Computed values

SiP2O7 (space group P63/m) (+2% biaxial strain in the (0001) plane) was studied in PBEsol (remark: without LO-TO splitting), where its highest zone-center phonon frequency equals 1255 cm-1. When unstrained SiP2O7 (cubic, Pa-3) is measured, the highest zone-centre phonon is 1234 cm⁻¹ (polycrystal, Ag mode, Raman spectroscopy).